Simulation summary

According to DD-RSH-CAM, the Sb$_{\mathrm{As}}$ defect in zinc-blende aluminum arsenide (remark: this charge state isn't settled) has a d$_{min}$(Sb–Al), q = +1 of 2.60 Å and a Sb dopant offset from the lattice site at q = +1 of 0.03 Å.